Calculated properties

Within PBEsol + harmonic transition-state theory on rescaled r2SCAN geometries and vibrations, interstitial N (N_{i}) diffusion in Hf (P63/mmc) (along the fastest diffusion direction, nearly isotropic) (remark: the same calculation in r2SCAN missed its lab check on diffusivities) is found to have a log10 diffusivity (m²/s, T = 100 °C) of -43.6, a log10 diffusivity (m²/s, T = 400 °C) of -26.8, a log10 diffusivity (m²/s, T = 800 °C) of -19.1, an apparent activation energy of the diffusion coefficient at 400 °C of 2.78 eV and a log10 D0 (D0 in m²/s, T = 400 °C) of -6.0.

Interstitial B (B_{i}) diffusion in RhAl (Pm-3m) was studied in PBEsol + harmonic transition-state theory on rescaled r2SCAN geometries and vibrations (remark: not checked against measurements; most of the impurity would be trapped at vacancies, so a measured diffusivity would be lower), where its log10 diffusivity (m²/s, T = 100 °C) equals -14.1, its log10 diffusivity (m²/s, T = 400 °C) equals -10.7, its log10 diffusivity (m²/s, T = 800 °C) equals -9.1, its apparent activation energy of the diffusion coefficient at 400 °C equals 0.57 eV and its log10 D0 (D0 in m²/s, T = 400 °C) equals -6.4.

an extra F atom in amorphous WSi2 (mean over cells, no tunneling) was studied in RPBE + harmonic transition-state theory on rescaled r2SCAN geometries and vibrations (remark: not checked against measurements; a cell of the glass isn't fully settled; a most stable site has a host atom moved to another place, and a lower one may have been missed; an unconverged hop may be higher; for H in metallic glasses such barriers are mostly above the measured ones; a learned potential made the glass; may be off by several orders of magnitude), where its log₁₀[D(25 °C)/(m²/s)] equals -42.9, its log₁₀[D(100 °C)/(m²/s)] equals -35.7 and its log₁₀[D(400 °C)/(m²/s)] equals -22.8.

Interstitial N (N_{i}) diffusion in TiAl (P4/mmm) (fast-diffusion direction, parallel to the (001) plane) was studied in r2SCAN+rVV10 + harmonic transition-state theory on rescaled r2SCAN geometries and vibrations (remark: not checked against measurements; run without spin, though r2SCAN would give the crystal moments; reaching this path from the most stable site may cost more), where its log10 diffusivity (m²/s, T = 100 °C) equals -35.7, its log10 diffusivity (m²/s, T = 400 °C) equals -22.6, its log10 diffusivity (m²/s, T = 800 °C) equals -16.5, its apparent activation energy of the diffusion coefficient at 400 °C equals 2.18 eV and its log10 D0 (D0 in m²/s, T = 400 °C) equals -6.2.

Within r2SCAN+rVV10 + harmonic transition-state theory on rescaled r2SCAN geometries and vibrations, F migration by the interstitial mechanism in Ti (P63/mmc) (in the fastest direction, nearly isotropic) (remark: not checked against measurements) is found to have a log10 diffusivity (m²/s, T = 100 °C) of -27.4, a log10 diffusivity (m²/s, T = 400 °C) of -17.8, a log10 diffusivity (m²/s, T = 800 °C) of -13.2, an apparent activation energy of the diffusion coefficient at 400 °C of 1.61 eV and a log10 D0 (D0 in m²/s, T = 400 °C) of -5.7.

Interstitial H (H_{i}) diffusion in Pd2Si (P-62m) (tunneling neglected, along the fastest diffusion direction, which lies in the (001) plane) was studied in r2SCAN+rVV10 + harmonic transition-state theory on rescaled r2SCAN geometries and vibrations (remark: not checked against measurements), where its log10 diffusivity (m²/s, T = 100 °C) equals -9.2, its log10 diffusivity (m²/s, T = 400 °C) equals -8.2, its log10 diffusivity (m²/s, T = 800 °C) equals -7.8, its apparent activation energy of the diffusion coefficient at 400 °C equals 0.15 eV and its log10 D0 (D0 in m²/s, T = 400 °C) equals -7.1.

Within r2SCAN+rVV10 + harmonic transition-state theory on rescaled r2SCAN geometries and vibrations, interstitial H (H_{i}) diffusion in CuAl2 (I4/mcm) (∥ (001) plane, direction of lowest diffusivity, no quantum tunneling) (remark: not checked against measurements; in at least one functional the barrier is too small to resolve; rough, as the barrier is comparable to kT) is found to have a log10 diffusivity (m²/s, T = 100 °C) of -13.0, a log10 diffusivity (m²/s, T = 400 °C) of -10.1, a log10 diffusivity (m²/s, T = 800 °C) of -8.8, an apparent activation energy of the diffusion coefficient at 400 °C of 0.48 eV and a log10 D0 (D0 in m²/s, T = 400 °C) of -6.5.

Within r2SCAN+rVV10 + harmonic transition-state theory on rescaled r2SCAN geometries and vibrations, interstitial H (H_{i}) diffusion in VSi2 (P6222) (∥ (001) plane, direction of lowest diffusivity, no quantum tunneling) (remark: not checked against measurements) is found to have a log10 diffusivity (m²/s, T = 100 °C) of -12.8, a log10 diffusivity (m²/s, T = 400 °C) of -9.8, a log10 diffusivity (m²/s, T = 800 °C) of -8.5, an apparent activation energy of the diffusion coefficient at 400 °C of 0.48 eV and a log10 D0 (D0 in m²/s, T = 400 °C) of -6.2.

Within PBEsol + harmonic transition-state theory on rescaled r2SCAN geometries and vibrations, F migration by the interstitial mechanism in Ni2Si (Pnma) (in the slowest direction, along [100]) (remark: not checked against measurements; most of the impurity would be trapped at vacancies, so a measured diffusivity would be lower) is found to have a log10 diffusivity (m²/s, T = 100 °C) of -15.3, a log10 diffusivity (m²/s, T = 400 °C) of -11.5, a log10 diffusivity (m²/s, T = 800 °C) of -9.8, an apparent activation energy of the diffusion coefficient at 400 °C of 0.62 eV and a log10 D0 (D0 in m²/s, T = 400 °C) of -6.8.

Interstitial H (H_{i}) diffusion in Zr (P63/mmc) (direction of lowest diffusivity, approximately isotropic, no quantum tunneling) was studied in PBEsol + harmonic transition-state theory on rescaled r2SCAN geometries and vibrations (remark: the same calculation in r2SCAN missed its lab check on activation energies), where its log10 diffusivity (m²/s, T = 100 °C) equals -12.6, its log10 diffusivity (m²/s, T = 400 °C) equals -9.7, its log10 diffusivity (m²/s, T = 800 °C) equals -8.4, its apparent activation energy of the diffusion coefficient at 400 °C equals 0.46 eV and its log10 D0 (D0 in m²/s, T = 400 °C) equals -6.2.

Within r2SCAN + harmonic transition-state theory, interstitial Cl (Cl_{i}) diffusion in TaC (Fm-3m) (in its equilibrium configuration Cl kicks out a host C atom and occupies its site) (remark: not checked against measurements; the small cell strains the interstitial, raising its energy; the small cell strains the saddle, raising its energy; a lower path may have been missed; most of the impurity would be trapped at vacancies, so a measured diffusivity would be lower) is found to have a log10 diffusivity (m²/s, T = 100 °C) of -56.8, a log10 diffusivity (m²/s, T = 400 °C) of -34.8, a log10 diffusivity (m²/s, T = 800 °C) of -24.6, an apparent activation energy of the diffusion coefficient at 400 °C of 3.66 eV and a log10 D0 (D0 in m²/s, T = 400 °C) of -7.4.

Within PBEsol + harmonic transition-state theory on rescaled r2SCAN geometries and vibrations, H migration by the interstitial mechanism in IrSi (Pnma) (no tunneling, in the fastest direction, along [010]) (remark: not checked against measurements) is found to have a log10 diffusivity (m²/s, T = 100 °C) of -12.9, a log10 diffusivity (m²/s, T = 400 °C) of -10.0, a log10 diffusivity (m²/s, T = 800 °C) of -8.7, an apparent activation energy of the diffusion coefficient at 400 °C of 0.47 eV and a log10 D0 (D0 in m²/s, T = 400 °C) of -6.5.

He migration by the interstitial mechanism in TiSi2 (Fddd) (with a the shortest axis and c the longest, in the slowest direction, along [010]) was studied in RPBE + harmonic transition-state theory on rescaled r2SCAN geometries and vibrations (remark: not checked against measurements; most of the impurity would be trapped at vacancies, so a measured diffusivity would be lower), where its log10 diffusivity (m²/s, T = 100 °C) equals -9.5, its log10 diffusivity (m²/s, T = 400 °C) equals -8.3, its log10 diffusivity (m²/s, T = 800 °C) equals -7.8, its apparent activation energy of the diffusion coefficient at 400 °C equals 0.19 eV and its log10 D0 (D0 in m²/s, T = 400 °C) equals -6.9.

Interstitial O (O_{i}) diffusion in CoAl (Pm-3m) was studied in RPBE + harmonic transition-state theory on rescaled r2SCAN geometries and vibrations (remark: not checked against measurements; run without spin, though r2SCAN would give the crystal moments; the barrier differs much at the rougher settings that chose the path; most of the impurity would be trapped at vacancies, so a measured diffusivity would be lower), where its log10 diffusivity (m²/s, T = 100 °C) equals -10.8, its log10 diffusivity (m²/s, T = 400 °C) equals -9.3, its log10 diffusivity (m²/s, T = 800 °C) equals -8.5, its apparent activation energy of the diffusion coefficient at 400 °C equals 0.26 eV and its log10 D0 (D0 in m²/s, T = 400 °C) equals -7.3.

Within RPBE + harmonic transition-state theory on rescaled r2SCAN geometries and vibrations, interstitial H (H_{i}) diffusion in VN (P-6m2) (∥ [001] (fastest axis), w/o tunneling) (remark: not checked against measurements) is found to have a log10 diffusivity (m²/s, T = 100 °C) of -15.4, a log10 diffusivity (m²/s, T = 400 °C) of -10.9, a log10 diffusivity (m²/s, T = 800 °C) of -8.8, an apparent activation energy of the diffusion coefficient at 400 °C of 0.75 eV and a log10 D0 (D0 in m²/s, T = 400 °C) of -5.2.

Within PBEsol + harmonic transition-state theory on rescaled r2SCAN geometries and vibrations, an excess hydrogen atom in a-Cu50Zr50 (average over simulation cells, without tunneling correction) (remark: the same calculation in r2SCAN missed its lab check on diffusion barriers; for H in metallic glasses such barriers are mostly above the measured ones; a learned potential made the glass; may be off by several orders of magnitude) is found to have a log₁₀[D(25 °C)/(m²/s)] of -15.7, a log₁₀[D(100 °C)/(m²/s)] of -13.8 and a log₁₀[D(400 °C)/(m²/s)] of -10.5.

F migration by the interstitial mechanism in W (Im-3m) was studied in r2SCAN + harmonic transition-state theory (remark: not checked against measurements; most of the impurity would be trapped at vacancies, so a measured diffusivity would be lower), where its log10 diffusivity (m²/s, T = 100 °C) equals -11.6, its log10 diffusivity (m²/s, T = 400 °C) equals -9.5, its log10 diffusivity (m²/s, T = 800 °C) equals -8.6, its apparent activation energy of the diffusion coefficient at 400 °C equals 0.34 eV and its log10 D0 (D0 in m²/s, T = 400 °C) equals -7.0.

Within PBEsol + harmonic transition-state theory on rescaled r2SCAN geometries and vibrations, an excess fluorine atom in a-W2N (average over simulation cells, without tunneling correction) (remark: not checked against measurements; the glass itself settled at a site, which makes this unsure; a most stable site has a host atom moved to another place, and a lower one may have been missed; a cell of the glass isn't fully settled; leaves out a cell with no converged saddle; for H in metallic glasses such barriers are mostly above the measured ones; a learned potential made the glass; may be off by several orders of magnitude) is found to have a log₁₀[D(25 °C)/(m²/s)] of -56.1, a log₁₀[D(100 °C)/(m²/s)] of -46.2 and a log₁₀[D(400 °C)/(m²/s)] of -28.7.

Interstitial Ar (Ar_{i}) diffusion in RuAl (Pm-3m) was studied in r2SCAN+rVV10 + harmonic transition-state theory on rescaled r2SCAN geometries and vibrations (remark: not checked against measurements; the small cell strains the interstitial, raising its energy; the small cell strains the saddle, raising its energy; the barrier differs much at the rougher settings that chose the path; rough, as the barrier is comparable to kT; most of the impurity would be trapped at vacancies, so a measured diffusivity would be lower), where its log10 diffusivity (m²/s, T = 100 °C) equals -8.4, its log10 diffusivity (m²/s, T = 400 °C) equals -7.9, its log10 diffusivity (m²/s, T = 800 °C) equals -7.7, its apparent activation energy of the diffusion coefficient at 400 °C equals 0.09 eV and its log10 D0 (D0 in m²/s, T = 400 °C) equals -7.3.

Within PBEsol + harmonic transition-state theory on rescaled r2SCAN geometries and vibrations, interstitial H (H_{i}) diffusion in V2N (P-31m) (tunneling neglected, along the fastest diffusion direction, which lies in the (001) plane) (remark: not checked against measurements; reaching this path from the most stable site may cost more) is found to have a log10 diffusivity (m²/s, T = 100 °C) of -16.7, a log10 diffusivity (m²/s, T = 400 °C) of -12.0, a log10 diffusivity (m²/s, T = 800 °C) of -9.9, an apparent activation energy of the diffusion coefficient at 400 °C of 0.77 eV and a log10 D0 (D0 in m²/s, T = 400 °C) of -6.3.

Interstitial H (H_{i}) diffusion in IrO2 (P42/mnm) (∥ (001) plane, direction of lowest diffusivity, no quantum tunneling) was studied in r2SCAN+rVV10 + harmonic transition-state theory on rescaled r2SCAN geometries and vibrations (remark: not checked against measurements), where its log10 diffusivity (m²/s, T = 100 °C) equals -29.5, its log10 diffusivity (m²/s, T = 400 °C) equals -19.0, its log10 diffusivity (m²/s, T = 800 °C) equals -14.2, its apparent activation energy of the diffusion coefficient at 400 °C equals 1.75 eV and its log10 D0 (D0 in m²/s, T = 400 °C) equals -6.0.

Interstitial Cl (Cl_{i}) diffusion in Ta2N (P-31m) (direction of highest diffusivity, parallel to the (001) plane, at equilibrium Cl replaces one N and pushes it off its site) was studied in RPBE + harmonic transition-state theory on rescaled r2SCAN geometries and vibrations (remark: not checked against measurements; the lowest interstitial has a host atom off its site, which may take a high barrier to reach; the small cell strains the saddle, raising its energy; most of the impurity would be trapped at vacancies, so a measured diffusivity would be lower; reaching this path from the most stable site may cost more), where its log10 diffusivity (m²/s, T = 100 °C) equals -14.3, its log10 diffusivity (m²/s, T = 400 °C) equals -11.0, its log10 diffusivity (m²/s, T = 800 °C) equals -9.5, its apparent activation energy of the diffusion coefficient at 400 °C equals 0.55 eV and its log10 D0 (D0 in m²/s, T = 400 °C) equals -6.9.

Interstitial N (N_{i}) diffusion in Ni3Si (Pm-3m) was studied in PBEsol + harmonic transition-state theory on rescaled r2SCAN geometries and vibrations (remark: not checked against measurements; reaching this path from the most stable site may cost more), where its log10 diffusivity (m²/s, T = 100 °C) equals -23.6, its log10 diffusivity (m²/s, T = 400 °C) equals -15.5, its log10 diffusivity (m²/s, T = 800 °C) equals -11.8, its apparent activation energy of the diffusion coefficient at 400 °C equals 1.34 eV and its log10 D0 (D0 in m²/s, T = 400 °C) equals -5.5.

an excess hydrogen atom in a-TaN (average over simulation cells, without tunneling correction) was studied in r2SCAN + harmonic transition-state theory (remark: not checked against measurements; for H in metallic glasses such barriers are mostly above the measured ones; a learned potential made the glass; may be off by several orders of magnitude), where its log₁₀[D(25 °C)/(m²/s)] equals -28.2, its log₁₀[D(100 °C)/(m²/s)] equals -23.8 and its log₁₀[D(400 °C)/(m²/s)] equals -15.9.